DFT results

Calculations on Nb5MoC3N3 (#156) with r2SCAN yield an electronic density of states near the Fermi level (within about 0.4 eV) of 0.367 states/eV per atom.

With HSE06, we obtain for Mg6HgO7 (#139) an electronic density of states near the Fermi level (within about 0.4 eV) of 0.013 states/eV per atom.

With PBEsol, we obtain for K2AuBr2Cl2 (#65) (remark: doubtful: a missing or small moment may come from starting with too little spin, or none) an electronic density of states near the Fermi level (within about 0.4 eV) of 0.311 states/eV per atom.

Calculations on Cu10InSn (#12) with BEEF-vdW yield an electronic density of states near the Fermi level (within about 0.4 eV) of 0.288 states/eV per atom.

With rev-vdW-DF2, we obtain for Y6In3PN2 (#12) an electronic density of states near the Fermi level (within about 0.4 eV) of 0.486 states/eV per atom.

Calculations on Ta5Al (#65) with MS-PBEl yield an electronic density of states near the Fermi level (within about 0.4 eV) of 0.928 states/eV per atom.

Calculations on LaPtGa3 (#42) with r2SCAN yield an electronic density of states near the Fermi level (within about 0.4 eV) of 0.425 states/eV per atom.

Calculations on TaIr5 (#10) with r2SCAN yield an electronic density of states near the Fermi level (within about 0.4 eV) of 0.629 states/eV per atom and a maximum zone-centre vibrational frequency of the computational cell of 209.6 1/cm.

Calculations on Ti4C (#221) with LDA yield an electronic density of states near the Fermi level (within about 0.4 eV) of 1.422 states/eV per atom.

Calculations on Zn3Ag5Al4 (#8) with PBEsol+D3(BJ) yield an electronic density of states near the Fermi level (within about 0.4 eV) of 0.193 states/eV per atom.

With vdW-DF2, we obtain for Pt an electronic density of states near the Fermi level (within about 0.4 eV) of 1.793 states/eV per atom, a directionally averaged bare plasma frequency of 7.558 eV and a ρ × λ (directional average) of 3.980 10⁻¹⁶ Ω m². Experimentally, it has a plasma energy of 6.6 eV (300 K, infrared Drude fit).

With WC, we obtain for Sc2MnAgC (P4/mmm) (+1.5% uniaxial strain along [001]) an electronic density of states near the Fermi level (within about 0.4 eV) of 0.657 states/eV per atom and a largest local magnetic moment (spin contribution) of 3.003 μ_B.

With r2SCAN+SOC, we obtain for MgLa2 (P4/mmm) an electronic density of states near the Fermi level (within about 0.4 eV) of 1.195 states/eV per atom.

With LDA, we obtain for CaZnVO4 (#74) an electronic density of states near the Fermi level (within about 0.4 eV) of 0.300 states/eV per atom, a spin polarization near EF of 81.20 % and a largest local magnetic moment (spin contribution) of 0.991 μ_B.

With r2SCAN+SOC, we obtain for KInS (Pnma) an electronic density of states near the Fermi level (within about 0.4 eV) of 0.164 states/eV per atom.

Calculations on Ta3AlC2 (#194) (at a pressure of 8 GPa) with r2SCAN yield an electronic density of states near the Fermi level (within about 0.4 eV) of 0.153 states/eV per atom.

Calculations on ordered Zr0.25Ti0.75Se2 (#166) with r2SCAN+D3(BJ) yield an electronic density of states near the Fermi level (within about 0.4 eV) of 0.215 states/eV per atom.

Calculations on TaNbPt2S6Se2 (#8) with rVV10 yield an electronic density of states near the Fermi level (within about 0.4 eV) of 0.420 states/eV per atom, a modulus of rigidity (Hill average) of 29.07 GPa, an E_Hill of 72.84 GPa, a maximum zone-centre vibrational frequency of the computational cell of 386.1 1/cm, a mixing energy relative to NbPtS3Se and TaPtS3Se in the Pm structure of -0.301 meV atom⁻¹ and a Poisson's ratio νH in the Hill approximation of 0.253.

Calculations on Li2HfIn3 (P4/mmm) with r2SCAN+SOC yield an electronic density of states near the Fermi level (within about 0.4 eV) of 0.365 states/eV per atom.

Calculations on CrV2ScN (#123) with HSE06 (remark: doubtful: the cells may be in different spin or electronic states, so their differences needn't come from the stated change) yield an electronic density of states near the Fermi level (within about 0.4 eV) of 0.609 states/eV per atom.

With rev-vdW-DF2, we obtain for LuSc3Zn2In2 (I4mm) an electronic density of states near the Fermi level (within about 0.4 eV) of 0.694 states/eV per atom.

Calculations on Sc3Ir3Rh3AlGa2 (#44) with AM05 yield an electronic density of states near the Fermi level (within about 0.4 eV) of 0.248 states/eV per atom.

With SCAN, we obtain for CaYbCo4Ge4 (#65) an electronic density of states near the Fermi level (within about 0.4 eV) of 0.427 states/eV per atom.

Calculations on NbNi2Si2 (#69) with HISS yield an electronic density of states near the Fermi level (within about 0.4 eV) of 0.283 states/eV per atom.